Calculated properties

According to r2SCAN, chromium diantimonide (010) (Pnnm) (thickness t = 13.8 Å) (remark: not the ground state) has a net magnetization of 1.08 μ_B/atom. According to LDA (VWN), a freestanding sheet of 1T-iron dichloride (number of layers: 2) has a net magnetization of 1.33 μ_B/atom. At the PBEsol level, CrFeTe2 (11-20) (P-3m1) (thickness t = 6.0 Å) (remark: doubtful) shows a net magnetization of 1.22 μ_B/atom. According to PBE, a (110)-oriented slab of CoFe (≈12-Å-thick layer) has a net magnetization of 2.25 μ_B/atom. At the PBE level, a (110) film of Co (about 8 Å thick, with Ir for the outermost Co) shows a net magnetization of 1.27 μ_B/atom. At the revPBE level, the (001) surface of alpha-Sr2VO4 (I4/mmm) (19.2 Å film) shows a net magnetization of 0.13 μ_B/atom. At the RPBE level, TaMoIr2Si2 (Pmc21) shows a net magnetization of 0.07 μ_B/atom. According to rev-vdW-DF2, Br6FeRu (R3) (remark: doubtful) has a net magnetization of 0.46 μ_B/atom. At the vdW-DF-cx level, L12 FePt3 (Pm-3m) (remark: not the ground state) shows a net magnetization of 1.02 μ_B/atom. As measured, FePt3 (disordered, Fm-3m) has a saturation moment per atom of 1 μB (disordered by plastic deformation, 24.9 at.% Fe). According to WC, a freestanding sheet of CrS2SiTe (remark: not the ground state) has a net magnetization of 0.60 μ_B/atom. According to LDA (VWN), the (111) surface of L12 MnPt3 (Pm-3m) (11.3 Å film) has a net magnetization of 1.09 μ_B/atom. At the rev-vdW-DF2 level, a freestanding sheet of CrMnP2S6 (C2) (number of layers: 2) shows a net magnetization of 0.70 μ_B/atom.